{"formula": "GaAl2As3", "sg": "Pmn21", "xc": "PBEsol", "formation energy [eV per atom]": -0.39}
{"formula": "CaMg2Al2N4", "sg": "Cm", "xc": "PET-OMat-S (machine-learned potential)", "formation energy [eV per atom]": -1.13}
{"formula": "YScSe2", "sg": "R3m", "xc": "r2SCAN+SOC", "remark": "doubtful: it includes the strain energy of another functional's geometry", "formation energy [eV per atom]": -1.93}
{"formula": "NbRu3", "sg": "I4/mmm", "xc": "HSE06", "remark": "doubtful: it includes the strain energy of another functional's geometry", "formation energy [eV per atom]": -0.12}
{"formula": "Sr4IrPd", "sg": "C2/c", "xc": "PET-MAD-S 1.6 (machine-learned potential)", "formation energy [eV per atom]": -0.29}
{"formula": "Fr2NaLi3P2", "sg": "Pm", "xc": "HSE06", "formation energy [eV per atom]": -0.46}
{"formula": "ZrNi2Si", "sg": "P63/mmc", "xc": "BEEF-vdW", "remark": "doubtful: it includes the strain energy of another functional's geometry", "formation energy [eV per atom]": -0.70}
{"formula": "Ta2WC3", "sg": "I4/mmm", "xc": "LDA", "remark": "doubtful: it includes the strain energy of another functional's geometry", "formation energy [eV per atom]": -0.39}
{"formula": "K4Ag2Au2SeS3", "sg": "Imm2", "xc": "PBEsol", "formation energy [eV per atom]": -0.65}
{"formula": "SrTeF6", "sg": "C2/m", "xc": "mBEEF", "remark": "doubtful: it includes the strain energy of another functional's geometry", "formation energy [eV per atom]": -2.94}
{"formula": "Ca4Co4BC3", "sg": "I4mm", "xc": "OFR2", "remark": "doubtful: it includes the strain energy of another functional's geometry", "formation energy [eV per atom]": -0.24}
{"formula": "InFe2Co9N3", "sg": "P-3m1", "xc": "r2SCAN", "formation energy [eV per atom]": -0.04}